DFT results

r²SCAN+rVV10 predicts that Y8SiTe4Se3 (R-3m) has a density of states at the Fermi level of 0.39 per eV per atom. r2SCAN gives CrAsTe (P2_13) a shear modulus of 55.1 GPa, a Young's modulus of 133 GPa, a Poisson ratio of 0.21, a crystal density of 6.48 g/cm^3, a bulk modulus of 76.8 GPa and an elastic anisotropy index Aᵁ of 0.10. r²SCAN shifted to the HSE06 gap predicts that RbUSbO6 (Imma) has a refractive index along the a axis at 589 nm of 1.95, a b-axis refractive index at 589 nm of 1.97 and a refractive index n_c at 589 nm of 1.94. r²SCAN+rVV10 predicts that RaMn2Sb2 (I4/mmm) has an electron effective mass m_n* (density of states) of 1.0 m_0, a conduction-band effective DOS at 300 K of 2.6e+19 per cm³, a spacing of the two lowest conduction bands in the spin channel of the CBM of 0.09 eV, an effective mass of a hole (m*_h) of 0.84 m_0, a hole density-of-states effective mass of 1.9 m_0 and a N_V (300 K) of 6.7e+19 per cm³. HSE06 predicts that FeV3O8 (P-1) has a magnitude of the largest Fe magnetic moment within atomic spheres of 3.97 μB, a magnitude of the largest V magnetic moment within atomic spheres of 0.74 μB and a magnitude of the largest O magnetic moment within atomic spheres of 0.16 μB. r²SCAN+rVV10 predicts that InTe2 (C2/m) has a V_zz at the In nucleus of 5.69 ×10²¹ V/m², an EFG asymmetry parameter η at the In site of 0.09, an In quadrupolar coupling magnitude of 106 MHz and a highest nuclear quadrupole resonance frequency of indium of 17.7 MHz. r2SCAN predicts that Ti3FeCo2 (P4/mmm) has an average interband ε₂ between 800 and 2500 nm of 17. r2SCAN predicts that Ti6Nb2Mo (P-3m1) has a Ti 3d PDOS at E_F (states/eV/Ti atom) of 1.15, a Nb 4d PDOS at E_F (states/eV/Nb atom) of 0.99 and a Mo 4d PDOS at E_F (states/eV/Mo atom) of 0.82. r2SCAN gives Ca2Pd7GaP3 (I-4m2) a Ca 3d PDOS at E_F (states/eV/Ca atom) of 0.19, a Pd 4d PDOS at E_F (states/eV/Pd atom) of 0.35, a Ga 4s PDOS at E_F (states/eV/Ga atom) of 0.039, a Ga 4p PDOS at E_F (states/eV/Ga atom) of 0.40 and a P 3p PDOS at E_F (states/eV/P atom) of 0.49. r2SCAN predicts that Ca5Ga (P4/mmm) has a shear modulus of 14.6 GPa, a Young's modulus of 35.9 GPa, a Poisson ratio of 0.23, a crystal density of 2.05 g/cm^3, a bulk modulus of 21.9 GPa and an elastic anisotropy index Aᵁ of 1.1. r²SCAN+rVV10 gives K2HgZn2Se4 (C2/m) a m_e* of 0.84 m_0. r²SCAN+rVV10 shifted to the HSE06 gap predicts that C10H12CuN6S2 (P21/c) has a direct absorption edge (α = 1 μm⁻¹) of 3.80 eV, a computed optical absorption onset relative to E_g of 0.42 eV, a direct absorption edge (α = 10 μm⁻¹) of 3.87 eV, an α at 589 nm (direct transitions only) of 0.00 per μm and a η_max of an ideal 0.5 μm thick solar cell (direct transitions only) of 0.6 %.